DFT results

Ti<sub>2</sub>CN (C2/m, monoclinic) (uniaxially strained by +1.5% along [100]) was studied in GFN1-xTB (tight binding), where its volume equals 9.6 Å³ per atom.
SnGaBr<sub>5</sub> (tin gallium bromide) (Immm, orthorhombic) was studied in DFT-PBEsol, where its E<sub>form</sub> equals -0.78 eV atom⁻¹.
Within SCAN, LiPt4PdSb (P4/mmm) is found to have a DOS within ~0.2 eV of E<sub>F</sub> of 0.580 states/eV per atom.
ordered BaNa<sub>2</sub>SnSe<sub>0.5</sub>S<sub>2.5</sub>Te (Cm, monoclinic) was studied in PET-OMat-S+D3(BJ) (machine-learned potential), where its incompressibility equals 28 GPa.
Within BEEF-vdW, the Ni-Sn compound Ni<sub>5</sub>Sn (C2/m, monoclinic) (↑↓↑↓ spin stacking of (010) planes) is found to have a calculated band-gap energy of 0.00 eV.
Rb<sub>3</sub>K<sub>2</sub>AuSb<sub>2</sub> (rubidium potassium gold antimonide) (R-3m, rhombohedral) was studied in GW (G0W0 from HSE06), where its calculated band-gap energy equals 1.96 eV.
Mo4ReS9Te (No. 8) (biaxial ε∥ = -1.6%, (001) plane) was studied in HSE06+D3(BJ) (remark: doubtful: the cells may be in different spin or electronic states, so their differences needn't come from the stated change), where its largest single-site spin moment (m<sub>max</sub>) equals 0.585 μB.
Zn<sub>3</sub>Hg<sub>3</sub>S<sub>5</sub>Se (P1, triclinic) was studied in DFT-PBEsol, where its harmonic mean of the directional hole effective masses equals 0.184 m₀.
ordered In<sub>0.5</sub>Al<sub>1.5</sub>NAs (Cmm2, orthorhombic) was studied in PET-OMAD-S (machine-learned potential) (remark: doubtful: it relaxed to a cell whose proportions differ from the given one's by over 8%), where its volume equals 16.9 Å³ per atom.
Within DFT-r2SCAN, L12 Pd3Sn (Pm-3m) (-2% biaxial strain in the (001) plane) is found to have a crystallographic density D<sub>x</sub> of 11.54 g/cm3, an average nearest-neighbor distance of 2.773 angstrom, a min. Sn–1NN distance of 2.773 angstrom, a longest Sn–neighbour distance in the first coordination sphere of 2.835 angstrom and a strain perpendicular to the (001) plane of 2.348 %.
Within DFT (LDA), Pb2SeTe (Imma) is found to have an E<sub>form</sub> of -0.46 eV atom⁻¹.
CoRh<sub>3</sub>As<sub>4</sub>S<sub>4</sub> (R3, rhombohedral) was studied in DFT-HSE06 (remark: doubtful), where its m<sub>e</sub>* equals 0.54 m₀.
ordered Mg<sub>0.4</sub>Zn<sub>0.6</sub>S<sub>0.8</sub>Se<sub>0.2</sub> (I-4m2, tetragonal) was studied in DFT-HSE06, where its calculated band-gap energy equals 3.59 eV.
BaCo<sub>2</sub>F<sub>6</sub> (barium cobalt fluoride) (P-31m, trigonal) was studied in DFT-r2SCAN, where its volume equals 15.6 Å³ per atom.
In the lab, Ni3Ge (Pm-3m) shows a C44 of 103 GPa (L12). L12 Ni<sub>3</sub>Ge was studied in rVV10, where its stiffness matrix element C44 equals 100.6 GPa, its Voigt-Reuss-Hill Poisson ratio ν<sub>VRH</sub> equals 0.304, its longitudinal sound velocity v<sub>l</sub> (polycrystalline) equals 5.739 km s⁻¹, its aggregate shear-wave velocity V<sub>S</sub> equals 3.045 km s⁻¹ and its Debye temperature Θ<sub>D</sub> from the average sound velocity equals 446.8 K.
Rb<sub>2</sub>PuO<sub>2</sub>Cl<sub>4</sub> (C2/m, monoclinic) (under biaxial strain of +2.4% in the (001) plane) was studied in PBEsol+U, where its magnetic moment per atom equals 0.22 μB/atom.
ordered In<sub>0.5</sub>Ga<sub>0.25</sub>Al<sub>0.25</sub>As (R3m, rhombohedral) was studied in PET-OMAD-S+D3(BJ) (machine-learned potential), where its E<sub>form</sub> equals -0.19 eV atom⁻¹.
Within B1WC, V2AgO6 (P-1) is found to have a calculated band-gap energy of 1.61 eV.
Ni2Se3 (R-3) was studied in PET-OMat-S (machine-learned potential), where its incompressibility equals 70 GPa.
Y<sub>3</sub>ScGeBiS<sub>2</sub> (Pm, monoclinic) was studied in optB88-vdW, where its DOS within ~0.2 eV of E<sub>F</sub> equals 0.308 states/eV per atom.
Sc<sub>3</sub>Ga<sub>2</sub>Al<sub>3</sub>P<sub>8</sub> (scandium gallium aluminum phosphide) (Cmm2, orthorhombic) (under biaxial strain of +0.8% in the (001) plane) was studied in PET-MAD-S 1.6 (machine-learned potential), where its volume equals 22.7 Å³ per atom.
ordered Sc<sub>0.625</sub>Ga<sub>0.375</sub>N (Cmm2, orthorhombic) was studied in PET-OMat-S (machine-learned potential), where its volume equals 10.9 Å³ per atom.
Sr<sub>2</sub>OsBiO<sub>6</sub> (strontium osmium bismuth oxide) (R-3, rhombohedral) was studied in DFT-r2SCAN, where its crystallographic density D<sub>x</sub> equals 7.643 g/cm3, its average nearest-neighbor distance equals 2.120 angstrom, its a-axis length equals 5.999 angstrom and its lattice parameter c equals 14.02 angstrom.
indium bismuthide (InBi) (P4/nmm, tetragonal) (under biaxial strain of +4.5% in the (100) plane, other dimensions fixed) was studied in DFT-r2SCAN (remark: without LO-TO splitting), where its top zone-centre optical mode equals 128 cm-1.
the Nb-Mo-Ru compound Nb<sub>3</sub>MoRu<sub>2</sub> (P4/mmm, tetragonal) was studied in DFT-HSE06, where its calculated band-gap energy equals 0.00 eV.
Within DFT-r2SCAN, AsP (C2/m, monoclinic) (under 0.5 GPa pressure) is found to have a DOS within ~0.2 eV of E<sub>F</sub> of 0.219 states/eV per atom and a Fermi-surface average of v<sub>F</sub> of 9.173 10⁵ m/s.
Within AM05, Cu2O (Fm-3m) is found to have a DOS within ~0.2 eV of E<sub>F</sub> of 1.385 states/eV per atom and a Fermi-surface average of v<sub>F</sub> of 1.120 10⁵ m/s.
Within DFT-PBEsol, the Co-Pt-Ni-Al compound Co<sub>2</sub>Pt<sub>2</sub>NiAl (C2/m, monoclinic) (uniaxially strained by +1.5% along [001]) is found to have a calculated band-gap energy of 0.00 eV.
Within MACE-MPA-0+D3(BJ) (machine-learned potential), InSiS<sub>3</sub> (P-31m, trigonal) (uniaxially strained by +1% along [1-100]) is found to have a volume of 21.7 Å³ per atom.
Within DFT-PBEsol, Ba3Tl2P4 (C2/c) is found to have a volume of 29.8 Å³ per atom.
Within DFT (LDA), Mg5Pd3 (Cmmm) (remark: doubtful: it includes the strain energy of another functional's geometry) is found to have an E<sub>form</sub> of -0.55 eV atom⁻¹.
the Ti-W-Cu compound Ti<sub>3</sub>WCu<sub>2</sub> (P4/mmm, tetragonal) was studied in WC, where its DOS within ~0.2 eV of E<sub>F</sub> equals 1.178 states/eV per atom.